Compound	Case	Theory	Remark	Result
a-SiO2 slab with 4.1 surface OH per nm²	reaction O-[C3H9Si]* + AlMe2(OiPr) → O-AlMe(OiPr)* + [C3H9Si]Me (AlMe2(OiPr) = isopropoxodimethylaluminium) at a full inhibitor layer of (dimethylamino)trimethylsilane (bound by SiMe3(NMe2) + H* → SiC3H9* + C2H7N; 2.8 per nm²), less one molecule per cell,, 1.45 nm² periodic slab, gas held at 10 Pa	transition-state theory on r2SCAN+rVV10	not checked against measurements; one patch of a glass that a learned potential made; the slab has a lower form; with estimated vibrations	log10 of the prefactor of the reaction from the adsorbed state in s⁻¹ (250 °C) 13.1; log10 of the rate constant of the reaction from the adsorbed state in s⁻¹ (250 °C) -3.0
pristine Ru(0001)	reaction [C6H5N]H* + Ru(EtCp)(NC4H4) → [C6H5N]Ru(NC4H4)* + EtCpH (Ru(EtCp)(NC4H4) = (ethylcyclopentadienyl)(pyrrolyl)ruthenium) at a full inhibitor layer of aniline (bound by aniline → C6H6N* + ½ H2; 1.9 per nm²), 1.57 nm² periodic slab, gas held at 10 Pa	transition-state theory on r2SCAN+rVV10	not checked against measurements; a higher saddle may lie on the way; other bonds change too; with estimated vibrations	log10 of the prefactor of the reaction from the adsorbed state in s⁻¹ (250 °C) 13.1; log10 of the rate constant of the reaction from the adsorbed state in s⁻¹ (250 °C) -5.0
amorphous HfO2 with 6.7 OH per nm²	reaction O-H* + Hf(MeCp)2Me(OMe) → O-Hf(MeCp)2Me* + MeOH (Hf(MeCp)2Me(OMe) = methoxo(methyl)bis(methylcyclopentadienyl)hafnium) at a full inhibitor layer of (dimethylamino)trimethylsilane (bound by SiMe3(NMe2) + H* → SiC3H9* + C2H7N; 2.5 per nm²), less one molecule per cell,, 1.19 nm² cell, gas at 10 Pa	transition-state theory on r2SCAN+rVV10	not checked against measurements; one patch of a glass that a learned potential made; with estimated vibrations	log10 of the prefactor of the reaction from the adsorbed state in s⁻¹ (250 °C) 9.5; log10 of the rate constant of the reaction from the adsorbed state in s⁻¹ (250 °C) -5.3
pristine Cu(111)	reaction triazole → C2H3N3* (with its ring open; triazole = 1,2,4-triazole), 0.88 nm² periodic slab, gas held at 10 Pa	transition-state theory on r2SCAN+rVV10	this method missed its lab check on sticking probabilities; with estimated vibrations	log10 of the prefactor of the reaction from the adsorbed state in s⁻¹ (250 °C) 13.0; log10 of the rate constant of the reaction from the adsorbed state in s⁻¹ (250 °C) -2.9
amorphous Si3N4 film surface with NH2 and NH site densities of 4.3 and 4.3 nm⁻², respectively	reaction [C2H3O2]* + Ti(NMe2)4 → NMe2* + [C2H3O2]Ti(NMe2)3 (Ti(NMe2)4 = tetrakis(dimethylamido)titanium) at a full inhibitor layer of acetic acid (bound by AcOH + NH2* → C2H3O2* + NH3; 4.3 per nm²), less one molecule per cell,, 1.16 nm² periodic slab, gas held at 10 Pa	transition-state theory on r2SCAN+rVV10	not checked against measurements; its edge-sharing tetrahedra may be unusually reactive; one patch of a glass that a learned potential made; the slab has a lower form; with estimated vibrations	log10 of the prefactor of the reaction from the adsorbed state in s⁻¹ (250 °C) 10.9; log10 of the rate constant of the reaction from the adsorbed state in s⁻¹ (250 °C) -15.9
a-Al2O3 slab with 7.2 surface OH per nm²	reaction MoCl5 → MoCl4* + Cl* at a full inhibitor layer of hexanethiol (bound by HexSH + OH* → C6H13S* + H2O; 4.5 per nm²), 1.11 nm² periodic slab, gas held at 10 Pa	transition-state theory on r2SCAN+rVV10	not checked against measurements; a higher saddle may lie on the way; a surface atom is drawn up, over an unknown barrier; an unconfirmed saddle; one patch of a glass that a learned potential made; the slab has a lower form; with estimated vibrations	log10 of the prefactor of the reaction from the adsorbed state in s⁻¹ (400 °C) 10.3; log10 of the rate constant of the reaction from the adsorbed state in s⁻¹ (400 °C) -1.3
amorphous WO3 with 4.1 OH per nm² (a model of tungsten's native oxide)	reaction HfCp(OMe)3 → Hf(C5H5)(OMe)2* + OMe* (HfCp(OMe)3 = (cyclopentadienyl)trimethoxohafnium), 1.46 nm² cell, gas at 10 Pa	transition-state theory on r2SCAN+rVV10	this method missed its lab check on sticking probabilities; a lower path may exist; a structure isn't fully relaxed; one patch of a glass that a learned potential made; other bonds change too; the adsorbed molecule has a nearly broken bond; with estimated vibrations	log10 of the prefactor of the reaction from the adsorbed state in s⁻¹ (250 °C) 13.1; log10 of the rate constant of the reaction from the adsorbed state in s⁻¹ (250 °C) 8.4
pristine W(110)	reaction [C5H14NSi]* + Mo(NMe2)4 → NMe2* + [C5H14NSi]Mo(NMe2)3* (Mo(NMe2)4 = tetrakis(dimethylamido)molybdenum) at a full inhibitor layer of (dimethylamino)trimethylsilane (bound by SiMe3(NMe2) → SiC5H14N* + ½ H2; 2.0 per nm²), 1.48 nm² periodic slab, gas held at 10 Pa	transition-state theory on r2SCAN+rVV10	not checked against measurements; with estimated vibrations	log10 of the prefactor of the reaction from the adsorbed state in s⁻¹ (250 °C) 8.6; log10 of the rate constant of the reaction from the adsorbed state in s⁻¹ (250 °C) -16.2
clean (100) surface of TiN	reaction Hf(MeCp)2Me(OMe) → C14H19HfO* + H* (by C-H scission, with the H going to the surface's N; Hf(MeCp)2Me(OMe) = methoxo(methyl)bis(methylcyclopentadienyl)hafnium), 1.16 nm² periodic slab, gas held at 10 Pa	transition-state theory on r2SCAN+rVV10	this method missed its lab check on sticking probabilities; with estimated vibrations	log10 of the prefactor of the reaction from the adsorbed state in s⁻¹ (250 °C) 12.5; log10 of the rate constant of the reaction from the adsorbed state in s⁻¹ (250 °C) 3.2
NH2/OH/NH-terminated amorphous Si2N2O (1.7, 3.4 and 3.4 groups/nm², respectively)	reaction N-H* + Si3H8 → N-SiH(SiH3)2* + H2, 1.18 nm² periodic slab, gas held at 10 Pa	transition-state theory on r2SCAN+rVV10	this method missed its lab check on sticking probabilities; its edge-sharing tetrahedra may be unusually reactive; one patch of a glass that a learned potential made; the slab has a lower form; with estimated vibrations	log10 of the prefactor of the reaction from the adsorbed state in s⁻¹ (250 °C) 11.7; log10 of the rate constant of the reaction from the adsorbed state in s⁻¹ (250 °C) -3.7
pristine Mo(110)	reaction MoO2Cl2 → MoO2Cl* + Cl* at a full inhibitor layer of methanethiol (bound by MeSH → CH3S* + ½ H2; 7.8 per nm²), 1.54 nm² periodic slab, gas held at 10 Pa	transition-state theory on r2SCAN+rVV10	not checked against measurements; an inhibitor lifts off the surface, over an unknown barrier; an unconfirmed saddle; includes a rearrangement of the surface; the adsorbed precursor is ionized, so this holds only at about one per cell; the inhibitors move aside, over an unknown barrier; with estimated vibrations	log10 of the prefactor of the reaction from the adsorbed state in s⁻¹ (400 °C) 11.5; log10 of the rate constant of the reaction from the adsorbed state in s⁻¹ (400 °C) 4.1
bare C54-TiSi2(001)	reaction MoO2Cl2 → MoO2Cl2* (between the inhibitors) at a full inhibitor layer of pyridine (bound by pyridine → C5H4N* + H*; 3.8 per nm²), 1.57 nm² cell, gas at 10 Pa	transition-state theory on r2SCAN+rVV10	not checked against measurements; a lower path may exist; from a constrained structure, not a true saddle; the adsorbed precursor is ionized, so this holds only at about one per cell; the slab has a lower form; the top may be a constrained point on the way into the layer; with estimated vibrations	log10 of the prefactor of the reaction from the adsorbed state in s⁻¹ (400 °C) 12.2; log10 of the rate constant of the reaction from the adsorbed state in s⁻¹ (400 °C) 10.2
a-TiO2 slab with 4.1 surface OH per nm²	reaction O-[C4H12NSi]* + TiCl4 → O-TiCl3* + [C4H12NSi]Cl* at a full inhibitor layer of bis(dimethylamino)dimethylsilane (bound by SiMe2(NMe2)2 + H* → SiC4H12N* + C2H7N; 2.0 per nm²), less one molecule per cell,, 1.46 nm² periodic slab, gas held at 10 Pa	transition-state theory on r2SCAN+rVV10	not checked against measurements; one patch of a glass that a learned potential made; with estimated vibrations	log10 of the prefactor of the reaction from the adsorbed state in s⁻¹ (250 °C) 13.1; log10 of the rate constant of the reaction from the adsorbed state in s⁻¹ (250 °C) 2.6